Calculated properties

C18H10Ca2CuO14 [P-1]
functional: r2SCAN+rVV10
energy above hull: 148 meV/atom
cohesive energy: 5.58 eV/atom
density: 2.17 g/cm³